Crystal & Space group & System & Method & Remark & Result \\
\hline
CeCu₃B₂ & #191 & - & PBEsol+SOC & - & density of states within about 0.2 eV of the Fermi level 1.022 states/eV per atom \\
Hf₂VS₂Se₄ & #164 & uniaxially strained by -1.6% along [0001] & r²SCAN+D3(BJ) & - & density of states within about 0.2 eV of the Fermi level 0.250 states/eV per atom; spin polarisation near the Fermi level 76.24 %; largest spin moment on one atom 1.439 μB; energy relative to the unstrained cell 0.722 meV/atom; uniaxial stress, positive in tension -0.620 GPa \\
MnP-type MoAs & - & ε = +1.5% along [010], all other strain components zero & AM05 & - & density of states within about 0.2 eV of the Fermi level 0.616 states/eV per atom \\
Ce₂CuRh₅B₂ & #139 & - & PBEsol & doubtful & density of states within about 0.2 eV of the Fermi level 1.664 states/eV per atom; spin polarisation near the Fermi level 43.18 % \\
LaAgInGa₂ & #44 & - & r2SCAN & - & density of states within about 0.2 eV of the Fermi level 0.244 states/eV per atom \\
Ba2Sr2Zn & I4/mmm & - & LDA & - & density of states within about 0.2 eV of the Fermi level 1.225 states/eV per atom \\
Fe₅Ir & #38 & - & PBEsol & doubtful & density of states within about 0.2 eV of the Fermi level 1.095 states/eV per atom; spin polarisation near the Fermi level 0.42 %; largest spin moment on one atom 1.225 μB \\
SrMgSi₄ & #191 & - & r2SCAN & - & density of states within about 0.2 eV of the Fermi level 0.437 states/eV per atom \\
CsSnTe₂ & #140 & - & r2SCAN & - & density of states within about 0.2 eV of the Fermi level 0.382 states/eV per atom \\
Hf5C4O & R-3m & - & HISS & - & density of states within about 0.2 eV of the Fermi level 0.223 states/eV per atom \\
NiAs-type ZrTe & #194 & - & vdW-DF3-opt2 & - & density of states within about 0.2 eV of the Fermi level 0.420 states/eV per atom \\
VIrCoGa & #216 & - & LDA & - & density of states within about 0.2 eV of the Fermi level 0.655 states/eV per atom; mean Fermi velocity 1.677 10⁵ m/s; spin polarisation near the Fermi level 86.94 %; largest spin moment on one atom 1.191 μB \\
Cd2Sn2STe3 & P4mm & - & LDA (VWN) & - & density of states within about 0.2 eV of the Fermi level 0.292 states/eV per atom \\
VRh & P4/mmm & +1% uniaxial strain along [100] & r2SCAN & - & density of states within about 0.2 eV of the Fermi level 1.055 states/eV per atom; mean Fermi velocity 4.450 10⁵ m/s; energy relative to the unstrained cell 1.246 meV/atom; uniaxial stress, positive in tension 3.223 GPa \\
Hf₃Zr₃N₂ & #155 & - & LAK & - & density of states within about 0.2 eV of the Fermi level 0.655 states/eV per atom \\
NbMo₂Se₂Te₄ & #156 & - & r2SCAN & - & density of states within about 0.2 eV of the Fermi level 0.497 states/eV per atom \\
NbSn2Se2S4 & C2/m & - & rVV10 & - & density of states within about 0.2 eV of the Fermi level 0.322 states/eV per atom \\
Hf2Pd3Au4 & C2/m & +2.4% uniaxial strain along [010], other dimensions held & PBEsol & - & density of states within about 0.2 eV of the Fermi level 0.335 states/eV per atom; energy relative to the unstrained cell 7.096 meV/atom; uniaxial stress, positive in tension 5.517 GPa \\
TiNi₃ & #59 & external pressure of 10 GPa & PBEsol & doubtful: the average over energy may be far from the value at the Fermi level itself, and can even change the other way & density of states within about 0.2 eV of the Fermi level 0.460 states/eV per atom \\
Ba₂PtO₂F₂ & #139 & -3.6% biaxial strain in (110), no Poisson relaxation & PBEsol & - & density of states within about 0.2 eV of the Fermi level 0.338 states/eV per atom; energy relative to the unstrained cell 32.29 meV/atom; mean in-plane stress, positive in tension -8.841 GPa \\
LaPdGa₂ & #63 & - & BEEF-vdW & - & density of states within about 0.2 eV of the Fermi level 0.740 states/eV per atom \\
ZnN & #216 & - & HSE06 & - & density of states within about 0.2 eV of the Fermi level 0.622 states/eV per atom; mean Fermi velocity 6.256 10⁵ m/s \\
NiAg₂Sn₄ & #12 & - & r²SCAN+rVV10 & - & density of states within about 0.2 eV of the Fermi level 0.351 states/eV per atom \\
PdCo₄Ag & #216 & - & MS-B86bl & - & density of states within about 0.2 eV of the Fermi level 0.909 states/eV per atom; spin polarisation near the Fermi level -67.73 %; largest spin moment on one atom 1.938 μB \\
Ti₂W₇ & #164 & uniaxially strained by +3.6% along [11̄00] & LDA & - & density of states within about 0.2 eV of the Fermi level 0.662 states/eV per atom \\
Ru₂FeAl & #225 & ε_biax = -0.8% in the (110) plane & HISS & not the ground state & density of states within about 0.2 eV of the Fermi level 0.497 states/eV per atom; spin polarisation near the Fermi level 3.21 %; largest spin moment on one atom 3.470 μB \\
CuInSe₂ & #166 & +3% biaxial strain in (0001), no Poisson relaxation & HSE06 & - & density of states within about 0.2 eV of the Fermi level 0.229 states/eV per atom; mean Fermi velocity 3.536 10⁵ m/s; energy relative to the unstrained cell 17.91 meV/atom; mean in-plane stress, positive in tension 4.407 GPa \\
MoCr3Al2C2 & P3m1 & - & vdW-DF-C09 & - & density of states within about 0.2 eV of the Fermi level 0.751 states/eV per atom \\
body-centered cubic Pb & - & uniaxially strained by -0.5% along [001] & MS2 & - & density of states within about 0.2 eV of the Fermi level 0.589 states/eV per atom; mean Fermi velocity 13.35 10⁵ m/s \\
LaGaAsBi & #20 & fixed LaGaSbBi cell & PBEsol & doubtful & density of states within about 0.2 eV of the Fermi level 0.081 states/eV per atom \\
SrCo₃O₄ & #65 & - & WC & - & density of states within about 0.2 eV of the Fermi level 1.026 states/eV per atom; spin polarisation near the Fermi level -92.89 %; largest spin moment on one atom 2.049 μB \\
Mn₂Hf₃Si₄ & #12 & +2.25% biaxial strain in (001), no Poisson relaxation & PBEsol & - & density of states within about 0.2 eV of the Fermi level 0.582 states/eV per atom; energy relative to the unstrained cell 18.50 meV/atom; mean in-plane stress, positive in tension 8.412 GPa \\